First-principles data

At the binary-encounter-Bethe (BEB) theory on G0W0 levels//ωB97X-D3(BJ) level, gaseous BMe2(dmp) (name: (3-dimethylaminopropyl)dimethylborane) (remark: not checked against measurements) shows an electron energy at which the ionization cross section peaks of 72 eV.
According to transition-state theory on r2SCAN+rVV10, the reaction O-SiF3* + H2O → O-SiF2(OH)* + HF (co-reactant's ligand exchange; following O-H* + SiF4 → O-SiF3* + HF; the grafted Si is bonded to one O of the surface) on SiO2(101) (α-cristobalite, 4.9 single silanols/nm²) (in-plane supercell area of 1.63 nm²) (remark: this method missed its lab check on barriers; a higher saddle may lie on the way; the products lie above the transition state) has a decadic logarithm of the rate of passage over the barrier (s⁻¹ per empty site) starting from gas at 1 Torr and 100 °C of 1.1, a decadic logarithm of the rate of passage over the barrier (s⁻¹ per empty site) starting from gas at 1 Torr and 200 °C of 0.9, a decadic logarithm of the rate of passage over the barrier (s⁻¹ per empty site) starting from gas at 1 Torr and 300 °C of 0.8, a decadic logarithm of the rate of passage over the barrier (s⁻¹ per empty site) starting from gas at 1 Torr and 400 °C of 0.7, a log10 of the first-order rate constant in s⁻¹ for barrier crossing from the adsorbed state at 100 °C of 2.9 and a log10 of the first-order rate constant in s⁻¹ for barrier crossing from the adsorbed state at 200 °C of 4.6.